Relaxed structures from a DFT study of a Ga vacancy near the interface of SiO2 on the polar faces of GaN

They can include metastable forms and reference structures, such as a clean host or a free molecule. Learned potentials proposed many of the starting structures, and made any amorphous part.

A periodic cell (Ga78H6N75O73Si33, charge +2, net moment 1 μB), relaxed in r2SCAN:
265
Lattice="11.4786 0 0 -0.4415 11.4701 0 0.483 -0.349 25.1699" pbc="T T T"
N 2.244 8.824 0.414
N 8.403 7.175 0.489
N 4.527 11.084 0.605
N 9.315 4.154 0.696
N 6.186 4.846 0.737
N 3.154 5.701 0.7
N 0.056 6.454 0.694
N 5.352 7.969 0.677
N 1.825 0.437 0.818
N 0.939 3.437 0.841
N 10.648 9.536 0.811
N 7.652 10.311 0.834
N 10.246 1.161 0.907
N 7.128 1.889 0.897
N 4.037 2.69 0.96
Ga 7.948 5.404 1.242
Ga 1.816 7.036 1.233
Ga 10.191 7.706 1.222
Ga 4.006 9.311 1.19
Ga 3.645 0.852 1.337
Ga 11.056 4.713 1.339
Ga 4.927 6.162 1.347
Ga 7.135 8.508 1.303
Ga 0.968 10.066 1.284
Ga 6.693 0.077 1.373
Ga 8.905 2.402 1.42
Ga 2.69 3.966 1.42
Ga 0.498 1.67 1.484
Ga 5.807 3.149 1.507
Ga 9.384 10.857 1.471
N 1.815 7.011 3.232
N 10.172 7.737 3.225
N 4.003 9.283 3.206
N 3.584 0.857 3.331
N 11.065 4.685 3.313
N 7.975 5.452 3.251
N 4.895 6.211 3.296
N 7.105 8.497 3.275
N 0.938 10.04 3.266
N 6.668 0.084 3.351
N 0.496 1.637 3.418
N 8.864 2.395 3.384
N 5.779 3.147 3.432
N 2.679 3.937 3.364
N 9.328 10.805 3.41
Ga 9.293 4.192 3.941
Ga 3.123 5.731 3.926
Ga 0.04 6.485 3.874
Ga 8.43 7.217 3.897
Ga 5.315 8.005 3.877
Ga 2.257 8.778 3.905
Ga 10.659 9.501 3.908
Ga 7.549 10.278 3.949
Ga 4.45 11.045 3.931
Ga 1.82 0.339 3.96
Ga 10.198 1.13 4.001
Ga 7.106 1.869 3.998
Ga 3.994 2.643 3.991
Ga 0.914 3.432 3.984
Ga 6.221 4.953 3.95
N 1.782 0.339 5.94
N 0.897 3.407 5.931
N 9.279 4.171 5.91
N 6.19 4.949 5.911
N 3.118 5.712 5.886
N 0.034 6.479 5.867
N 8.419 7.222 5.883
N 5.302 7.996 5.861
N 2.244 8.784 5.885
N 10.645 9.509 5.879
N 4.433 11.062 5.916
N 10.173 1.102 5.967
N 7.078 1.882 5.959
N 3.977 2.652 5.964
N 7.529 10.281 5.955
Ga 6.628 0.109 6.522
Ga 2.646 3.95 6.55
Ga 11.053 4.689 6.502
Ga 7.949 5.436 6.513
Ga 4.867 6.219 6.545
Ga 1.81 6.991 6.496
Ga 10.191 7.748 6.501
Ga 7.06 8.466 6.469
Ga 4.007 9.277 6.534
Ga 9.338 10.766 6.516
Ga 3.538 0.859 6.553
Ga 0.461 1.627 6.564
Ga 8.848 2.383 6.559
Ga 5.753 3.172 6.559
Ga 0.903 10.025 6.555
N 1.829 7.001 8.445
N 3.509 0.87 8.541
N 0.408 1.609 8.539
N 8.826 2.359 8.519
N 5.741 3.168 8.54
N 2.599 3.959 8.517
N 11.035 4.673 8.45
N 7.915 5.433 8.482
N 4.863 6.209 8.516
N 10.173 7.756 8.49
N 7.052 8.459 8.471
N 4.024 9.303 8.501
N 0.861 10.022 8.549
N 9.316 10.702 8.542
N 6.643 0.102 8.559
Ga 7.515 10.241 8.804
Ga 0.05 6.465 8.998
Ga 8.415 7.202 8.971
Ga 1.716 0.34 9.144
Ga 3.937 2.704 9.077
Ga 9.268 4.174 9.062
Ga 2.248 8.778 9.088
Ga 4.42 11.088 9.13
Ga 10.114 1.039 9.15
Ga 7.069 1.903 9.187
Ga 0.843 3.4 9.167
Ga 6.163 4.957 9.201
Ga 3.107 5.719 9.188
Ga 5.298 7.974 9.217
Ga 10.633 9.458 9.313
N 0.165 6.426 10.86
N 3.867 2.747 11.023
N 9.236 4.198 10.977
N 8.247 7.18 11.036
N 2.318 8.825 11.03
N 9.998 0.892 11.067
N 5.277 8.003 11.117
N 1.663 0.381 11.165
N 7.035 2.008 11.159
N 0.752 3.36 11.171
N 6.13 4.987 11.23
N 3.136 5.7 11.188
N 4.32 11.195 11.153
N 10.784 9.412 11.443
Ga 3.394 0.993 11.453
N 7.939 8.205 11.529
Ga 4.103 9.33 11.517
Ga 8.877 2.393 11.646
Ga 10.967 4.761 11.585
Ga 1.88 7.035 11.591
Ga 5.601 3.224 11.714
Ga 0.228 1.57 11.76
Ga 2.533 3.957 11.843
Ga 7.912 5.272 11.848
Ga 4.885 6.348 11.948
Ga 1.134 10.058 11.908
Ga 6.18 0.608 12.115
Ga 10.956 7.617 12.181
Ga 9.684 10.739 12.331
O 6.529 10.747 12.915
H 1.05 7.579 13.016
O 10.612 5.969 13.097
O 9.779 2.767 13.224
O 5.267 2.032 13.262
O 11.146 0.592 13.401
H 2.476 3.788 13.359
O 8.197 5.295 13.609
O 1.852 10.076 13.575
O 8.788 9.902 13.704
O 4.942 6.371 13.773
Si 10.03 1.529 14.242
Si 7.503 10.765 14.21
Si 9.581 5.656 14.341
O 8.595 0.793 14.41
O 3.2 8.068 14.706
Si 5.164 2.485 14.878
Si 2.605 9.568 14.912
O 6.242 3.696 14.977
O 3.9 10.545 15.045
Si 4.036 6.712 15.066
O 2.913 5.532 15.207
O 9.58 7.052 15.171
O 3.67 2.979 15.266
O 10.204 4.549 15.302
O 6.529 10.457 15.475
O 10.646 1.974 15.639
O 5.614 1.225 15.761
O 1.104 3.655 15.794
Si 2.656 4.101 15.911
Si 5.1 11.083 15.99
O 7.495 5.931 16.053
Si 11.025 3.463 16.169
O 1.654 9.6 16.207
Si 6.929 4.403 16.271
O 4.848 6.872 16.497
Si 8.608 7.08 16.469
O 8.266 8.641 16.748
O 8.06 3.403 16.835
O 10.616 9.916 16.853
O 5.748 4.568 17.362
O 2.906 4.252 17.467
Si 0.631 9.599 17.458
O 4.727 10.746 17.514
Si 9.159 9.739 17.565
O 10.505 3.534 17.708
O 8.284 11.093 17.766
Si 5.377 6.08 17.855
O 9.247 6.546 17.856
Si 8.949 3.336 18.208
O 0.644 8.153 18.217
O 1.091 10.774 18.486
O 6.723 6.615 18.632
Si 2.931 4.951 18.911
O 4.192 5.981 18.939
O 8.729 1.937 18.962
Si 5.123 -0.186 19.062
Si 8.204 0.416 19.116
Si 8.235 6.123 19.072
O 9.545 9.267 19.065
O 4.164 1.125 19.198
O 8.416 4.513 19.193
O 1.601 5.828 19.196
O 6.62 0.35 19.322
Si 1.087 7.326 19.557
O 3.15 3.693 19.874
Si 1.386 -0.077 19.99
O 4.206 10.021 19.991
O 1.795 1.483 20.101
Si 3.299 2.117 20.179
O 2.321 8.144 20.198
O 8.664 6.817 20.448
Si 9.642 10.17 20.421
O 8.369 11.157 20.434
O 10.906 11.164 20.466
O 11.319 7.133 20.605
Si 2.998 9.424 20.926
O 1.907 10.614 21.022
Si 9.892 7.426 21.315
O 9.722 9.022 21.541
O 4.048 2.171 21.602
O 5.307 -0.015 22.34
O 3.26 8.92 22.46
Si 4.821 1.441 22.794
O 9.696 6.751 22.811
O 5.712 8.92 23.414
O 4.872 4.41 23.503
O 11.025 4.54 23.543
O 2.279 5.002 23.535
O 1.106 7.611 23.463
O 6.032 2.186 23.587
O 9.7 2.193 23.619
O 8.325 4.412 23.625
O 6.949 6.53 23.626
O 1.056 1.166 23.716
Si 2.261 8.679 23.736
O 7.738 -0.278 23.807
O 4.243 6.86 23.779
O 8.301 8.602 23.785
O 1.602 10.174 23.833
O 9.865 10.626 23.841
Ga 5.555 10.655 23.784
O 3.636 1.038 23.904
Ga 6.566 3.964 23.946
Ga 0.718 5.867 23.893
Si 8.51 7.013 23.898
Si 9.741 3.735 24.035
Ga 10.795 0.87 24.093
Si 3.728 5.336 24.066
Si 5.701 7.509 24.067
Si 2.261 0.258 24.216
Si 8.395 10.13 24.226
H 7.576 1.507 25.039
H 1.432 3.032 24.987
H 11.069 9.315 24.965
H 4.592 2.365 25.113

A periodic cell (Ga78H6N75O73Si33, charge +1), relaxed in r2SCAN:
265
Lattice="11.4786 0 0 -0.4415 11.4701 0 0.483 -0.349 25.1699" pbc="T T T"
N 2.247 8.82 0.41
N 8.404 7.171 0.488
N 4.526 11.078 0.605
N 9.314 4.149 0.69
N 6.188 4.84 0.733
N 3.156 5.696 0.697
N 0.056 6.45 0.687
N 5.353 7.962 0.675
N 1.826 0.436 0.811
N 0.938 3.433 0.836
N 10.646 9.532 0.806
N 7.65 10.307 0.83
N 10.244 1.156 0.902
N 7.126 1.884 0.896
N 4.037 2.684 0.957
Ga 7.949 5.399 1.247
Ga 1.815 7.03 1.234
Ga 10.19 7.701 1.227
Ga 4.008 9.303 1.194
Ga 3.643 0.847 1.342
Ga 11.054 4.708 1.341
Ga 7.136 8.502 1.308
Ga 0.966 10.062 1.282
Ga 6.694 0.072 1.379
Ga 8.905 2.398 1.423
Ga 2.688 3.959 1.42
Ga 4.929 6.157 1.352
Ga 0.496 1.665 1.484
Ga 5.807 3.146 1.511
Ga 9.383 10.852 1.474
N 7.972 5.444 3.247
N 1.81 6.998 3.227
N 10.166 7.728 3.22
N 4.002 9.272 3.204
N 6.665 0.075 3.35
N 3.582 0.848 3.327
N 11.059 4.675 3.307
N 4.895 6.203 3.298
N 7.103 8.487 3.272
N 0.933 10.032 3.259
N 0.493 1.628 3.412
N 8.861 2.389 3.38
N 5.776 3.142 3.432
N 2.674 3.926 3.36
N 9.323 10.797 3.405
Ga 3.121 5.719 3.926
Ga 0.03 6.473 3.883
Ga 8.426 7.207 3.911
Ga 5.318 7.997 3.887
Ga 2.251 8.767 3.898
Ga 10.651 9.491 3.914
Ga 4.447 11.036 3.932
Ga 1.815 0.331 3.963
Ga 10.194 1.122 4.006
Ga 7.104 1.861 4.003
Ga 3.99 2.634 3.996
Ga 0.906 3.424 3.99
Ga 9.288 4.186 3.952
Ga 6.225 4.947 3.963
Ga 7.546 10.265 3.96
N 1.778 0.327 5.936
N 0.887 3.394 5.932
N 9.268 4.165 5.91
N 6.193 4.946 5.919
N 3.116 5.693 5.881
N 0.018 6.46 5.861
N 8.411 7.207 5.879
N 5.302 7.989 5.872
N 2.234 8.765 5.87
N 10.634 9.495 5.872
N 7.523 10.261 5.948
N 4.428 11.046 5.909
N 10.169 1.094 5.96
N 7.072 1.871 5.954
N 3.97 2.635 5.962
Ga 6.628 0.092 6.527
Ga 11.037 4.672 6.523
Ga 4.863 6.207 6.54
Ga 1.794 6.969 6.482
Ga 10.172 7.733 6.53
Ga 7.072 8.446 6.507
Ga 3.989 9.265 6.517
Ga 0.892 10.009 6.548
Ga 9.328 10.758 6.524
Ga 3.534 0.84 6.558
Ga 0.454 1.612 6.576
Ga 8.844 2.379 6.567
Ga 5.748 3.166 6.559
Ga 2.635 3.931 6.555
Ga 7.954 5.436 6.566
N 1.819 6.96 8.412
N 6.633 0.091 8.526
N 3.513 0.837 8.546
N 0.411 1.585 8.547
N 8.82 2.346 8.509
N 5.721 3.174 8.526
N 2.589 3.932 8.515
N 11.017 4.642 8.466
N 7.921 5.421 8.513
N 4.851 6.209 8.528
N 10.162 7.74 8.48
N 7.051 8.437 8.503
N 3.976 9.292 8.501
N 0.857 10.001 8.523
N 9.304 10.708 8.514
Ga 7.515 10.241 8.858
Ga 0.041 6.444 9
Ga 3.929 2.676 9.075
Ga 9.253 4.143 9.143
Ga 5.281 7.98 9.124
Ga 2.182 8.718 9.097
Ga 4.436 11.073 9.138
Ga 1.716 0.303 9.152
Ga 10.102 1.034 9.164
Ga 7.058 1.901 9.165
Ga 0.83 3.378 9.185
Ga 6.173 4.956 9.207
Ga 3.083 5.697 9.186
Ga 8.429 7.174 9.214
Ga 10.617 9.459 9.282
N 0.161 6.415 10.858
N 3.866 2.663 11.008
N 2.287 8.7 11.023
N 7.344 9.866 10.973
N 10.007 0.888 11.075
N 6.989 2.002 11.094
N 9.239 4.085 11.061
N 3.12 5.661 11.14
N 8.522 7.097 11.086
N 1.685 0.289 11.165
N 0.76 3.322 11.202
N 6.127 5.008 11.24
N 4.381 11.05 11.201
Ga 4.135 9.054 11.288
N 10.74 9.391 11.349
Ga 3.424 0.882 11.453
Ga 10.965 4.755 11.602
Ga 0.256 1.501 11.742
Ga 5.606 3.213 11.676
Ga 10.25 7.493 11.681
N 7.109 9.066 11.704
Ga 8.817 2.313 11.753
Ga 2.544 3.89 11.827
Ga 7.98 5.436 11.799
Ga 1.774 6.935 11.783
Ga 1.094 9.922 11.901
Ga 4.772 6.139 12.007
Ga 6.155 0.618 12.114
Ga 9.685 10.723 12.287
O 10.63 5.986 13.058
O 7.442 0.195 13.192
O 5.215 2.077 13.245
H 1.662 7.003 13.306
O 11.189 0.519 13.383
H 2.585 3.811 13.352
O 9.416 2.435 13.473
O 8.203 5.278 13.594
O 8.659 9.823 13.552
O 1.755 9.953 13.592
O 5.008 6.643 13.717
Si 9.601 5.66 14.282
Si 10.148 1.356 14.415
Si 7.658 10.817 14.389
Si 5.17 2.498 14.86
O 3.27 8.156 14.926
Si 2.566 9.613 14.934
O 6.21 3.741 14.977
O 3.811 10.676 15.008
Si 4.145 6.819 15.105
O 9.118 0.352 15.154
O 10.203 4.519 15.232
O 3.154 5.54 15.174
O 9.614 7.035 15.163
O 3.675 2.952 15.305
O 6.432 10.365 15.371
O 11.027 2.026 15.562
O 5.684 1.242 15.723
O 1.172 3.934 15.81
Si 2.757 4.167 15.917
Si 5.073 11.105 15.935
Si 11.12 3.54 16.113
O 7.532 5.923 16.076
O 1.638 9.701 16.245
Si 6.959 4.398 16.262
O 4.984 6.907 16.521
Si 8.656 7.069 16.455
O 8.291 8.632 16.736
O 8.078 3.368 16.798
O 10.602 9.96 16.885
O 5.811 4.569 17.394
O 3.012 4.304 17.475
Si 0.617 9.65 17.483
O 4.733 10.791 17.48
O 10.539 3.531 17.641
Si 9.144 9.743 17.576
O 8.202 11.042 17.801
Si 5.459 6.086 17.878
O 9.308 6.561 17.851
Si 8.993 3.316 18.153
O 0.65 8.194 18.228
O 1.067 10.813 18.53
O 6.795 6.616 18.667
O 8.774 1.92 18.926
Si 2.988 4.995 18.918
Si 5.113 -0.14 19.028
O 4.261 6.012 18.959
Si 8.187 0.424 19.124
O 8.479 4.496 19.149
Si 8.308 6.108 19.062
O 9.549 9.283 19.08
O 4.138 1.162 19.163
O 1.654 5.876 19.184
O 6.599 0.411 19.333
Si 1.116 7.364 19.555
O 3.152 3.727 19.886
Si 1.372 -0.043 20.031
O 4.199 10.075 19.973
O 1.79 1.516 20.137
Si 3.298 2.146 20.174
O 2.346 8.188 20.191
Si 9.633 10.184 20.437
O 8.355 11.168 20.448
O 8.733 6.777 20.453
O 10.895 11.184 20.516
O 11.365 7.158 20.623
Si 3.01 9.468 20.928
O 1.911 10.648 21.05
Si 9.928 7.43 21.325
O 9.721 9.023 21.545
O 4.076 2.175 21.583
O 5.304 -0.021 22.348
O 3.273 8.94 22.457
Si 4.824 1.44 22.788
O 9.722 6.761 22.826
O 5.717 8.916 23.415
O 4.876 4.409 23.5
O 11.03 4.535 23.537
O 2.283 4.999 23.532
O 1.126 7.606 23.452
O 6.035 2.184 23.583
O 9.703 2.192 23.609
O 8.328 4.407 23.615
O 6.957 6.528 23.621
O 1.052 1.159 23.707
Si 2.272 8.68 23.731
O 7.737 -0.281 23.803
O 4.248 6.857 23.773
O 8.302 8.6 23.781
O 1.605 10.172 23.831
O 9.861 10.624 23.835
Ga 5.553 10.651 23.793
O 3.627 1.049 23.889
Ga 6.569 3.961 23.948
Ga 0.72 5.865 23.892
Si 8.518 7.014 23.899
Si 9.743 3.732 24.032
Ga 10.792 0.867 24.093
Si 3.732 5.334 24.066
Si 5.707 7.504 24.067
Si 2.26 0.258 24.211
Si 8.392 10.128 24.227
H 7.573 1.502 25.039
H 1.429 3.028 24.981
H 11.066 9.309 24.959
H 4.593 2.358 25.111

A periodic cell (Ga78H6N75O73Si33, charge +1), relaxed in r2SCAN:
265
Lattice="11.4786 0 0 -0.4415 11.4701 0 0.483 -0.349 25.1699" pbc="T T T"
N 2.252 8.814 0.412
N 8.409 7.165 0.489
N 4.532 11.069 0.609
N 9.319 4.141 0.691
N 6.192 4.832 0.737
N 3.163 5.689 0.698
N 0.061 6.443 0.689
N 5.358 7.955 0.676
N 1.828 0.424 0.817
N 0.942 3.424 0.838
N 10.65 9.524 0.811
N 7.654 10.299 0.833
N 10.247 1.148 0.908
N 7.13 1.875 0.901
N 4.043 2.675 0.961
Ga 7.954 5.393 1.248
Ga 1.821 7.023 1.235
Ga 10.195 7.693 1.229
Ga 4.013 9.295 1.199
Ga 3.648 0.837 1.345
Ga 11.059 4.7 1.342
Ga 7.139 8.495 1.311
Ga 0.97 10.051 1.289
Ga 6.697 0.062 1.387
Ga 8.908 2.391 1.427
Ga 2.694 3.951 1.419
Ga 4.935 6.15 1.356
Ga 0.501 1.656 1.488
Ga 5.812 3.138 1.516
Ga 9.386 10.843 1.479
N 7.978 5.436 3.247
N 1.816 6.991 3.228
N 10.172 7.719 3.223
N 4.009 9.262 3.208
N 3.587 0.837 3.33
N 11.064 4.666 3.309
N 4.903 6.196 3.302
N 7.108 8.478 3.274
N 0.938 10.021 3.264
N 6.669 0.064 3.356
N 0.497 1.618 3.415
N 8.864 2.381 3.384
N 5.781 3.133 3.437
N 2.68 3.917 3.358
N 9.325 10.787 3.411
Ga 3.128 5.71 3.924
Ga 0.038 6.466 3.882
Ga 8.43 7.199 3.91
Ga 5.325 7.99 3.901
Ga 2.261 8.759 3.905
Ga 10.656 9.482 3.917
Ga 4.451 11.025 3.943
Ga 1.821 0.322 3.966
Ga 10.197 1.112 4.008
Ga 7.106 1.849 4.008
Ga 3.994 2.623 3.997
Ga 0.913 3.414 3.986
Ga 9.291 4.178 3.952
Ga 6.231 4.939 3.967
Ga 7.548 10.252 3.97
N 1.782 0.318 5.938
N 0.894 3.383 5.927
N 9.271 4.157 5.914
N 6.206 4.935 5.923
N 3.123 5.684 5.873
N 0.028 6.452 5.863
N 8.418 7.198 5.879
N 5.315 7.981 5.883
N 2.247 8.76 5.873
N 10.638 9.486 5.878
N 4.43 11.036 5.919
N 10.17 1.085 5.961
N 7.073 1.855 5.959
N 3.974 2.625 5.962
N 7.522 10.244 5.96
Ga 6.628 0.077 6.54
Ga 11.046 4.659 6.511
Ga 4.868 6.198 6.549
Ga 1.812 6.964 6.479
Ga 10.176 7.721 6.521
Ga 7.082 8.427 6.537
Ga 4.003 9.253 6.55
Ga 0.901 9.998 6.548
Ga 9.324 10.747 6.525
Ga 3.539 0.831 6.566
Ga 0.457 1.603 6.572
Ga 8.843 2.367 6.563
Ga 5.751 3.155 6.557
Ga 2.641 3.926 6.553
Ga 7.963 5.434 6.566
N 1.839 6.961 8.407
N 6.628 0.074 8.547
N 0.406 1.579 8.542
N 8.812 2.339 8.51
N 5.723 3.161 8.521
N 2.589 3.927 8.508
N 11.026 4.629 8.454
N 7.941 5.421 8.533
N 4.858 6.188 8.504
N 10.178 7.724 8.482
N 7.091 8.4 8.536
N 4.003 9.274 8.52
N 0.862 9.992 8.522
N 9.295 10.701 8.511
N 3.51 0.832 8.559
Ga 7.507 10.218 8.884
Ga 0.075 6.428 8.966
Ga 1.708 0.296 9.146
Ga 3.927 2.677 9.075
Ga 9.268 4.127 9.116
Ga 2.212 8.718 9.101
Ga 10.096 1.026 9.151
Ga 7.047 1.889 9.167
Ga 0.84 3.369 9.179
Ga 6.166 4.95 9.191
Ga 3.101 5.693 9.199
Ga 8.47 7.154 9.248
Ga 5.295 7.944 9.208
Ga 4.425 11.051 9.152
Ga 10.615 9.463 9.26
N 0.14 6.408 10.824
N 3.849 2.694 11.012
N 9.246 4.11 11.047
N 2.204 8.727 11.028
N 7.424 9.822 10.993
N 9.979 0.899 11.062
N 6.967 2.02 11.096
N 3.107 5.66 11.141
N 5.179 7.976 11.107
N 1.639 0.293 11.163
N 0.749 3.32 11.198
N 6.141 5.019 11.207
N 4.328 11.126 11.24
N 10.646 9.377 11.332
Ga 3.363 0.935 11.457
Ga 10.158 7.443 11.542
Ga 3.941 9.257 11.522
Ga 10.984 4.754 11.591
Ga 0.225 1.51 11.737
Ga 8.789 2.307 11.729
Ga 5.586 3.253 11.67
N 7.199 9.005 11.714
Ga 2.54 3.937 11.838
Ga 7.957 5.357 11.763
Ga 1.768 6.933 11.771
Ga 4.825 6.312 11.936
Ga 1 9.923 11.897
Ga 6.119 0.671 12.148
Ga 9.611 10.732 12.28
O 10.582 6.041 13.004
O 7.435 0.128 13.136
O 5.216 2.113 13.252
H 1.61 7.008 13.293
O 11.134 0.539 13.375
H 2.521 3.797 13.36
O 9.36 2.466 13.451
O 8.16 5.47 13.541
O 1.826 9.978 13.533
O 8.674 9.831 13.613
O 4.989 6.444 13.757
Si 9.583 5.741 14.258
Si 10.097 1.391 14.398
Si 7.635 10.826 14.396
O 3.379 8.204 14.81
Si 5.166 2.551 14.863
Si 2.593 9.615 14.905
O 6.249 3.757 14.959
O 3.78 10.734 15.031
O 9.055 0.41 15.147
Si 4.16 6.81 15.091
O 10.159 4.546 15.16
O 9.635 7.079 15.178
O 3.681 3.047 15.287
O 3.052 5.644 15.305
O 6.402 10.403 15.377
O 10.98 2.068 15.535
O 5.655 1.289 15.734
O 1.134 3.965 15.778
Si 2.717 4.209 15.938
Si 5.052 11.151 15.949
Si 11.081 3.585 16.074
O 7.56 5.933 16.063
O 1.631 9.619 16.196
Si 6.961 4.42 16.257
O 4.997 6.949 16.515
Si 8.66 7.095 16.462
O 8.285 8.656 16.735
O 8.063 3.38 16.807
O 10.617 9.958 16.887
O 5.793 4.597 17.364
O 2.945 4.227 17.51
Si 0.636 9.628 17.463
O 4.73 10.819 17.492
O 10.518 3.591 17.606
Si 9.155 9.755 17.576
O 8.234 11.069 17.799
Si 5.445 6.112 17.862
O 9.302 6.587 17.861
Si 8.988 3.342 18.152
O 0.654 8.185 18.229
O 1.119 10.8 18.489
O 6.782 6.625 18.664
O 8.793 1.944 18.927
Si 2.974 4.98 18.924
O 4.235 6.012 18.924
Si 5.133 -0.129 19.044
Si 8.213 0.443 19.126
Si 8.297 6.129 19.067
O 9.538 9.277 19.077
O 4.17 1.179 19.188
O 8.472 4.517 19.152
O 1.646 5.866 19.2
O 6.626 0.414 19.336
Si 1.12 7.36 19.561
O 3.175 3.741 19.924
Si 1.401 -0.049 19.99
O 4.219 10.075 19.977
O 1.803 1.516 20.101
Si 3.307 2.153 20.186
O 2.354 8.188 20.187
O 8.826 -0.282 20.448
Si 9.649 10.186 20.426
O 8.724 6.797 20.459
O 10.921 11.172 20.461
O 11.364 7.163 20.624
Si 3.023 9.467 20.924
O 1.927 10.653 21.029
Si 9.929 7.439 21.328
O 9.736 9.035 21.545
O 4.055 2.164 21.61
O 5.313 -0.026 22.349
O 3.276 8.941 22.456
Si 4.825 1.43 22.8
O 9.725 6.763 22.825
O 1.135 7.596 23.45
O 5.72 8.91 23.415
O 4.885 4.408 23.498
O 11.031 4.532 23.537
O 2.289 4.989 23.535
O 6.035 2.177 23.592
O 9.711 2.186 23.61
O 8.332 4.399 23.616
O 6.962 6.524 23.623
O 1.059 1.153 23.714
Si 2.278 8.674 23.732
O 7.741 -0.286 23.805
O 4.251 6.853 23.773
O 8.306 8.597 23.781
O 1.603 10.162 23.831
Ga 5.559 10.644 23.797
O 9.867 10.619 23.84
O 3.637 1.026 23.905
Ga 0.727 5.857 23.894
Si 8.523 7.012 23.901
Si 9.748 3.726 24.033
Ga 6.573 3.954 23.953
Ga 10.798 0.861 24.1
Si 3.738 5.328 24.067
Si 5.711 7.498 24.069
Si 2.263 0.246 24.219
Si 8.397 10.124 24.23
H 7.576 1.492 25.044
H 1.433 3.018 24.984
H 11.071 9.303 24.964
H 4.603 2.348 25.115
